ordered YW0.5Mo0.5 in P4mm by HSE06 → calculated band gap 0.00 eV
InAlGa2Sb4 in Amm2 by PET-OMAD-S (machine-learned potential) → lowest optical phonon at the zone centre (negative if imaginary) 36.25 cm⁻¹
Sc4SnO8 in C2/m by PBEsol (remark: without LO-TO splitting) → highest zone-center phonon 736 cm⁻¹
Y3O in P6322 by r2SCAN-L → density of states within about 0.2 eV of the Fermi level 1.290 states/eV per atom
Hf3TiCN2 in I4mm by HSEsol → density of states within about 0.2 eV of the Fermi level 0.367 states/eV per atom
GdTmIn in P63/mmc by PBEsol → density 8.913 g/cm³, mean distance to the nearest neighbour 3.165 Å, lattice constant a 5.325 Å, lattice constant c 6.691 Å, mean distance from Tm to its 11 nearest neighbours 3.472 Å, mean distance from Gd to its 11 nearest neighbours 3.356 Å
HgInAsSe in Cm by HSE06 → calculated band gap 0.25 eV
In3Al3As2Sb4 in P3m1, using the In3Al3P2Sb4 cell parameters by r2SCAN (remark: without LO-TO splitting) → highest zone-center phonon 362 cm⁻¹